Calculated properties

formula  system  theory  remark  polarisation switching barrier [meV per formula unit]  reaction energy of polarization switching, E_final − E_initial, without dopant rearrangement [meV per formula unit]  P_s along c (ΔP/2) [μC/cm²]
Dy-substituted wurtzite AlN (8.33% cation-site substitution)  σ = 0, Al44Dy4N48 SQS (one configuration), homogeneous P reversal, wurtzite → h-BN-like → inverted wurtzite  DFT (r2SCAN)  not checked against measurements  232.9  0.6  127.2